1. AlAgSTe (Cc, no. 9): r²SCAN bulk modulus B0 56 GPa
2. scandium germanide Sc4Ge3 (I-43d, no. 220): GGA-PBEsol bulk modulus B0 89 GPa
3. Lu-Li-Ag compound LuLi2Ag3 (P-3m1, no. 164): PET-OMAD-S (machine-learned potential) bulk modulus B0 53 GPa
4. Li4IrO5 (I4/m): GGA-PBEsol bulk modulus B0 84 GPa
5. CdAg2SiSeTe3 (Cm, no. 8): GGA-PBEsol bulk modulus B0 48 GPa
6. Bi3Sc2SbTe9 (Cm, no. 8): MACE-MPA-0+D3(BJ) (machine-learned potential) bulk modulus B0 31 GPa
7. NbCrCN (R3m, no. 160): PET-OMat-S (machine-learned potential) bulk modulus B0 256 GPa
8. copper manganese selenide Cu4MnSe4 (I-42m, no. 121): PET-OMat-S (machine-learned potential) bulk modulus B0 62 GPa
9. magnesium titanium nickel antimonide MgTiNi2Sb2 (I-42d, no. 122): GGA-PBEsol bulk modulus B0 117 GPa
10. Cd2SiGeP3As (P1, no. 1): HSE bulk modulus B0 75 GPa
11. Y-Zn-Al compound Y4ZnAl3 (P4/mmm, no. 123): SG4 bulk modulus B0 68 GPa
12. La4SiGeBr4 (P2/m, no. 10): MACE-MPA-0+D3(BJ) (machine-learned potential) bulk modulus B0 21 GPa
13. Fe-Pt-Ni compound FePt2Ni8 (C2/m, no. 12): GGA-PBEsol bulk modulus B0 235 GPa
14. Co5Pd3 (R3m): MACE-MPA-0 (machine-learned potential) bulk modulus B0 179 GPa
15. Ir8Te9S3 (P1, no. 1): PET-OMAD-S+D3(BJ) (machine-learned potential) bulk modulus B0 155 GPa
16. Sr-Ca-Mg-In compound Sr3CaMgIn3 (R3m, no. 160): r²SCAN bulk modulus B0 30 GPa
17. Ba2Pd6AlSb (R-3m): SevenNet-0 (machine-learned potential) bulk modulus B0 77 GPa
18. Ti2PtAgAl2 (P-6m2): EAM (force field) bulk modulus B0 97 GPa
19. zinc tellurite (Pnma, no. 62): r²SCAN bulk modulus B0 82 GPa
20. Au-Cu-Ag-In compound AuCu5AgIn2 (Cm, no. 8): GGA-PBEsol bulk modulus B0 132 GPa
21. Cs2SbOF5 (I4mm): GGA-PBEsol bulk modulus B0 14 GPa
22. Ca-La-Zn compound CaLa2Zn (Immm, no. 71): GGA-PBEsol bulk modulus B0 33 GPa
23. platinum gallium germanide Pt6Ga8Ge (R-3, no. 148): PET-OMAD-S (machine-learned potential) bulk modulus B0 141 GPa
24. Ta4Re3Ir (Pmmm): HSE bulk modulus B0 304 GPa
25. Pd2Cs4Te3Se (Pm, no. 6): HSE bulk modulus B0 22 GPa
26. Rh-Cu-Ga compound Rh3CuGa4 (I4/mmm, no. 139): MACE-MPA-0 (machine-learned potential) (remark: doubtful: it relaxed to a cell whose proportions differ from the given one's by over 8%) bulk modulus B0 157 GPa
27. rubidium sodium selenide RbNaSe (P4/nmm, no. 129): GGA-PBEsol bulk modulus B0 21 GPa
28. Sc-Ag-Zn compound ScAg8Zn2 (C2/m, no. 12): PET-OMAD-S (machine-learned potential) bulk modulus B0 108 GPa
29. ZnBa2NAs (P2_1/m, no. 11): PET-OMAD-S (machine-learned potential) bulk modulus B0 45 GPa
30. manganese cobalt cadmium silicide MnCoCdSi (P4mm, no. 99): GGA-PBEsol bulk modulus B0 154 GPa
31. barium aluminum gallium selenide BaAlGaSe4 (Ama2, no. 40): GGA-PBEsol bulk modulus B0 30 GPa
32. lanthanum gold oxide LaAuO (P4/nmm, no. 129): GGA-PBEsol bulk modulus B0 83 GPa